First-principles data

- alpha-hafnium, +4.5% shear strain between [0001] and [11-20]: DFT (r2SCAN) mean density of states in a window of roughly ±0.2 eV centred on EF 0.698 states/eV per atom, ⟨vF⟩ 4.196 10⁵ m/s, intraband plasma frequency ωp (isotropic average) 4.236 eV, ρ0λ averaged over transport directions 13.93 10⁻¹⁶ Ω m², energy relative to the unstrained structure 8.431 meV per atom, shear component of the stress tensor 2.701 GPa
- ZrTiSi4 (F222): optB88-vdW mean density of states in a window of roughly ±0.2 eV centred on EF 0.364 states/eV per atom
- CaSi2 (Fm-3m): DFT (PBEsol) mean density of states in a window of roughly ±0.2 eV centred on EF 0.425 states/eV per atom, ⟨vF⟩ 6.140 10⁵ m/s, intraband plasma frequency ωp (isotropic average) 6.053 eV, ρ0λ averaged over transport directions 12.86 10⁻¹⁶ Ω m², relative energy vs. the R-3m polymorph 858.1 meV per atom
- AuCuIn (F-43m), on the lattice of AuAgIn: DFT (PBE) mean density of states in a window of roughly ±0.2 eV centred on EF 0.428 states/eV per atom, ⟨vF⟩ 10.18 10⁵ m/s
- Rb (Im-3m), at 6 GPa: DFT (r2SCAN) mean density of states in a window of roughly ±0.2 eV centred on EF 0.928 states/eV per atom, ⟨vF⟩ 5.632 10⁵ m/s
- Ti2NbCN2 (I4mm): DFT (r2SCAN) mean density of states in a window of roughly ±0.2 eV centred on EF 0.316 states/eV per atom, intraband plasma frequency ωp (isotropic average) 6.780 eV, intraband plasma frequency ωp (E ∥ ab) 7.875 eV, c-axis Drude plasma frequency 3.725 eV, ρ0λ averaged over transport directions 8.142 10⁻¹⁶ Ω m², (ρλ)_ab 6.218 10⁻¹⁶ Ω m²
- CaNi2As2 (I4/mmm), on the lattice of BaNi2As2: DFT (PBEsol) mean density of states in a window of roughly ±0.2 eV centred on EF 0.754 states/eV per atom
- LiCu2P2 (I4/mmm): r2SCAN+rVV10 mean density of states in a window of roughly ±0.2 eV centred on EF 0.183 states/eV per atom
- D022 titanium trialuminide, +0.8% uniaxial strain along [001]: DFT (PBE) mean density of states in a window of roughly ±0.2 eV centred on EF 0.431 states/eV per atom, ⟨vF⟩ 4.680 10⁵ m/s, energy relative to the unstrained structure 0.559 meV per atom, longitudinal stress in uniaxial tension (+) or compression (−) 1.634 GPa
- anti-rutile dititanium nitride: AM05 mean density of states in a window of roughly ±0.2 eV centred on EF 0.465 states/eV per atom
- PtAl5 (P4/mmm): DFT (r2SCAN) mean density of states in a window of roughly ±0.2 eV centred on EF 0.363 states/eV per atom
- TiMo (Pm-3m), on the lattice of TiRu: DFT (PBEsol) mean density of states in a window of roughly ±0.2 eV centred on EF 1.470 states/eV per atom, ⟨vF⟩ 4.698 10⁵ m/s, intraband plasma frequency ωp (isotropic average) 9.355 eV, ρ0λ averaged over transport directions 3.490 10⁻¹⁶ Ω m²
- Zr2TaC2N (P-3m1): DFT (PBEsol) mean density of states in a window of roughly ±0.2 eV centred on EF 0.278 states/eV per atom, isotropic shear modulus μ (Hill approximation) 191.0 GPa, Hill-averaged Young's modulus 467.1 GPa, C11 521.3 GPa, C12 138.8 GPa, C13 178.1 GPa
- body-centered tetragonal indium: LDA+SOC mean density of states in a window of roughly ±0.2 eV centred on EF 0.431 states/eV per atom, ⟨vF⟩ 14.88 10⁵ m/s
- CrB-type calcium monosilicide (Cmcm): DFT-LDA mean density of states in a window of roughly ±0.2 eV centred on EF 0.465 states/eV per atom
- WNbC2 (Pmm2): revPBE mean density of states in a window of roughly ±0.2 eV centred on EF 0.609 states/eV per atom, ⟨vF⟩ 3.644 10⁵ m/s